## InAl3As4 (P-43m), Zn on In's site, an ordered alloy
HSE06 + a hydrogenic model with r2SCAN's band mass results
remark: not checked against measurements
(0/-1) acceptor level above the valence band: 0.09 eV
(0/-1) acceptor level below the conduction band: 2.07 eV

## interstitially incorporated Mo in amorphous Zr2Al2O7, mean over cells' lowest sites
HSE06 on r2SCAN geometries results
remark: not checked against measurements; a learned potential made the glass
(+5/+4) transition level above the valence band: 1.88 eV

## B2Hf (P6/mmm), interstitial Al (Al_i) diffusion
PBEsol on r2SCAN geometries results
remark: not checked against measurements
barrier to long-range 3D migration: 3.96 eV
ΔE (true interstitial − most stable form, on a host atom's site): 3.69 eV
diffusion barrier between interstitial sites, excluding paths that rest on a host atom's site: 0.27 eV

## Ta_Hf point defect in suspended monolayer 1T-HfSe2
HSE06 hybrid DFT results
remark: a charge is only barely stable; such values missed their lab check
(0/-1) acceptor level above the valence band: 1.24 eV
(0/-1) acceptor level below the conduction band: 0.12 eV
position of the 0/-1 defect transition level relative to E_vac: -4.90 eV

## clean (2 × 1) Si(001) surface, band of the scissor of BH2 bonded to Si and Sn (one mode per cell) at the reacting site after the step BH3(g) → BH2* + H* (at the two atoms of one dimer (bare Si and bare Sn)), 2.4 nm² cell
r2SCAN+rVV10 results
remark: not checked against measurements; the product may have lower forms
IR intensity per cell with the field normal to the surface: 10 km/mol

## α-Al2O3 (R-3c), Ge on Al's site next to Si on Al's site, charge -2, C3 symmetry, local vibrational mode: the 2nd highest of 2
PBEsol at r2SCAN's lattice results
remark: its lab check passed, but had no case like this; may lie within the host's longitudinal optical band
harmonic vibrational wavenumber: 882 1/cm

## amorphous indium-zinc oxide (1:5 In:Zn), O atom (bonded to 4 Zn; 3.17 Å from the defect) at an O vacancy holding one H (charge -1; as H on metal; the missing O was bonded to 4 Zn; nearest metals Zn at 1.7 Å, Zn at 1.8 Å, Zn at 1.9 Å, Zn at 2.1 Å and Zn at 3.2 Å)
HSE06 on r2SCAN geometries results
remark: such values missed their lab check; a learned potential made the glass; it may ionize in a larger cell; metals trap two of the electrons, and in HSE06 such forms are almost never as stable as charge +1; the sign means little, as η is near 1
oxygen-17 quadrupolar coupling C_Q: -1.53 MHz

## Al3Zr (I4/mmm), brittle cleavage parallel to the (100) crystallographic plane, D023 structure, cut between atomic planes 2.00 Å apart, with Zr and Al outermost on both sides
r2SCAN meta-GGA results
remark: not checked against measurements
ideal work of separation to form two surfaces relaxed with (1×1) periodicity: 3.57 J/m²
ideal work of separation W_sep to create two unrelaxed surfaces: 3.63 J/m²
theoretical cohesive strength for rigid-block separation: 25.7 GPa
crack opening at the maximum of the traction–separation curve: 0.67 Å
unrelaxed cleavage energy per broken bond: 0.49 eV

## wurtzite AlN, C–vacancy defect pair (C_N–Vac_N), charge +2, Cs symmetry, local vibrational mode: the only one
RPBE at r2SCAN's lattice results
remark: may lie within the host's longitudinal optical band
harmonic vibrational wavenumber: 908 1/cm

## substitutional Y_Hf defect at the (010) 180° domain wall of Pca2_1 HfO2, with the tetragonal pattern reversed and the polar layers in register, which is locally Pbca, at -2% biaxial strain across the polar axis, charge -1, defect at (0, 0, 0) of the non-polar parent's cell, one defect per 52 Å² of wall
PBEsol on r2SCAN+rVV10 geometries results
remark: not checked against measurements; uncorrected for its images' field, which can attract the wall
domain-wall binding energy of the defect (positive = bound): 0.033 eV
abs(ΔE) between the two domains: 0.000 eV

## β-Si3N4 (0001) surface without adsorbates, surface Si atom (bonded to 3 N, and to F of the adsorbate; 0.4 Å below the adsorbate-free surface's top heavy atom; one of 2 alike) beside intact adsorbed SiF4, coverage 0.67 per nm²
PBEsol ΔSCF on r2SCAN+rVV10 geometries results
remark: its lab check passed, but had no case like this; the surface is metastable, as it has a lower form; partly dissociated, with a bond stretched by over 18%; at best metastable, as a reacted form is lower
BE(Si 2p3/2) relative to E_vac of the surface prior to adsorption (single-line experimental calibration): 107.58 eV
silicon 2p3/2 core-electron binding energy shift (ΔCEBE) from the same level in the substrate: 0.86 eV

## amorphous oxide with a metal composition of In:Ga:Zn = 1:2:1, Ga atom (bonded to 6 O; 3.99 Å from the defect) at an O vacancy with one H 2.3 Å away (charge -1; as H on metal; the missing O was bonded to 1 In, 2 Ga and 1 Zn; the metals nearest to the vacant site are Ga at 1.6 Å, In at 1.7 Å, Ga at 2.5 Å, Zn at 2.6 Å and In at 3.7 Å)
LAK on r2SCAN geometries results
remark: such values missed their lab check; a learned potential made the glass; metals trap two of the electrons, and in HSE06 such forms are almost never as stable as charge +1
nuclear quadrupole coupling constant C_Q of ⁷¹Ga: 20.2 MHz